- Ga3InAs2Sb2 (Cmm2): GAM theoretical gap between the highest occupied and lowest unoccupied levels 0.000 eV
- In2GaAl3Sb6 (P-4m2), neutral Sb-on-In antisite, 24-atom cell: AM05 theoretical gap between the highest occupied and lowest unoccupied levels 0.000 eV
- GSO (Gd2SiO5), substitutional Sb on the Si site (SbSi), substituted fraction x = 1/4: HISS theoretical gap between the highest occupied and lowest unoccupied levels 2.209 eV, total spin magnetic moment of the cell 57 μ_B, largest atomic spin magnetic moment 6.932 μ_B
- AlGe9Si2 (P1), close pair: HSE06 hybrid DFT theoretical gap between the highest occupied and lowest unoccupied levels 0.000 eV
- VP2O7 (C2/c), substitutional Nb on the vanadium site (Nb_V), substituted fraction x = 1/4: HSE06 hybrid DFT theoretical gap between the highest occupied and lowest unoccupied levels 1.075 eV, total spin magnetic moment of the cell 4 μ_B, largest atomic spin magnetic moment 0.827 μ_B
- rock-salt CdS (Fm-3m), substitutional Ca on the Cd site (CaCd), substituted fraction x = 1/16: optPBE-vdW theoretical gap between the highest occupied and lowest unoccupied levels 0.185 eV
- TaNb5P6 (C2), neutral H interstitial, 36-atom cell: HSE06 hybrid DFT theoretical gap between the highest occupied and lowest unoccupied levels 0.000 eV
- TaAs2 (C2/m), Zr substituting for Ta, 10% Zr: HSE06 hybrid DFT theoretical gap between the highest occupied and lowest unoccupied levels 0.000 eV